DFT results

HSEsol run on SnAu9Ca2 (space group C2/m), Cd atom occupying an Au lattice site (6-fold site), 1/27 substitution (remark: doubtful: the cells may differ in a second way, such as a distortion that only some of them made, so their differences needn't come from the stated change) finished: density of states within about 0.4 eV of the Fermi level = 0.298 states/eV per atom